{"formula": "beta-LiUO6As", "sg": "P-1, no. 2", "xc": "r2SCAN", "ε_elec from r2SCAN": 3.23}
{"formula": "MoPNSe3", "sg": "Pmma, no. 51", "xc": "r2SCAN+rVV10", "magnetic moment per atom [μB per atom]": 0.00}
{"formula": "BiCo5Ti", "sg": "Pmmn, no. 59", "xc": "r2SCAN", "remark": "the magnetic order is undecided", "largest site-resolved magnetic moment [μ_B]": 1.95, "μ_0M_s [T]": 0.79, "magnitude of the spin polarization at the Fermi level [%]": 47, "magnetic energy difference ΔE = E_other − E_FM (lowest-energy other order) [meV per magnetic atom]": 0.0}
{"formula": "Hg2GeBi4", "sg": "P3m1", "xc": "r2SCAN+rVV10", "magnetic moment per atom [μB per atom]": 0.00}
{"formula": "Nb2V4O9", "sg": "P3c1", "case": "(01-13) surface", "xc": "r2SCAN", "remark": "may be polar", "γ_surf [J m⁻²]": 1.47}
{"formula": "GeTe", "sg": "R3m, no. 160", "xc": "HSE06", "theoretical band gap E_g [eV]": 0.91, "expt.": "GeTe (amorphous): optical gap = 0.5 eV (300 K, photon energy where absorption coefficient is 100 cm-1, optical absorption)"}
{"formula": "B2 ReTi", "case": "(111) face", "xc": "r2SCAN", "electron work function [eV]": 4.11}
{"formula": "NiWSiO6", "sg": "P-1", "xc": "r2SCAN+U", "E_form [eV per atom]": -2.26}
{"formula": "TcPd5", "sg": "C2/m", "xc": "r2SCAN", "E_form [eV per atom]": 0.04}
{"formula": "RhVOF4", "sg": "Cc", "xc": "r2SCAN+U", "remark": "the magnetic order is undecided", "largest site-resolved magnetic moment [μ_B]": 1.54, "μ_0M_s [T]": 0.29, "magnitude of the spin polarization at the Fermi level [%]": 64, "magnetic energy difference ΔE = E_other − E_FM (lowest-energy other order) [meV per magnetic atom]": 0.0}
{"formula": "AgInO5As", "sg": "P-1, no. 2", "xc": "r2SCAN+rVV10", "E_form [eV per atom]": -1.25}
{"formula": "RuZnAg2O4", "sg": "C2/c, no. 15", "xc": "r2SCAN", "magnetic moment per atom [μB per atom]": 0.00}
{"formula": "BiPd2ZrS6", "sg": "Pm", "xc": "r2SCAN+rVV10", "magnetic moment per atom [μB per atom]": 0.00}
{"formula": "Sc2FeCuO6", "sg": "C2/m, no. 12", "xc": "r2SCAN+U", "magnetic moment per atom [μB per atom]": 0.00}
{"formula": "NbNi3Se5", "sg": "P21/m", "xc": "r2SCAN+rVV10", "average volume per atom [Å³ per atom]": 18.5}
{"formula": "Y2Si", "sg": "Pnma, no. 62", "xc": "r2SCAN", "largest site-resolved magnetic moment [μ_B]": 0.39, "μ_0M_s [T]": 0.28, "magnitude of the spin polarization at the Fermi level [%]": 6, "magnetic energy difference ΔE = E_other − E_FM (lowest-energy other order) [meV per magnetic atom]": 35}
{"formula": "TaMnBaO5", "sg": "P-1, no. 2", "xc": "r2SCAN+U", "remark": "the magnetic order is undecided", "largest site-resolved magnetic moment [μ_B]": 3.40, "μ_0M_s [T]": 0.23, "magnetic energy difference ΔE = E_other − E_FM (lowest-energy other order) [meV per magnetic atom]": -5}
{"formula": "In2ZnSb2Te", "sg": "P3m1, no. 156", "case": "(0001) face", "xc": "r2SCAN+rVV10", "γ_surf [J m⁻²]": 0.19}
{"formula": "InLa2Li", "sg": "Fm-3m, no. 225", "xc": "r2SCAN", "magnetic moment per atom [μB per atom]": 0.00}
{"formula": "paramontroseite VO2", "xc": "r2SCAN+U", "mass density [g/cm³]": 4.27, "expt.": "density = 4 g/cm³ (paramontroseite, orthorhombic)"}
{"formula": "Tc3ScCu3PrO12", "sg": "P2/c, no. 13", "xc": "r2SCAN+U+rVV10", "remark": "4f moments left out", "largest site-resolved magnetic moment [μ_B]": 1.58, "μ_0M_s [T]": 0.00}
{"formula": "MgBe12C5N2", "sg": "R-3m", "case": "(01-18) surface", "xc": "r2SCAN", "valence band maximum below the vacuum level [eV]": 3.34}
{"formula": "FeMoO3", "sg": "Pnma", "xc": "r2SCAN+U", "shear modulus [GPa]": 51, "E [GPa]": 138}
{"formula": "Al4Cr4V3Nb", "sg": "P-3m1, no. 164", "xc": "r2SCAN", "mass density [g/cm³]": 5.31, "energy relative to the most stable decomposition products [meV/atom]": 73, "crystal binding energy relative to isolated atoms [eV per atom]": 4.25, "density of states at the Fermi level [per eV per atom]": 0.33}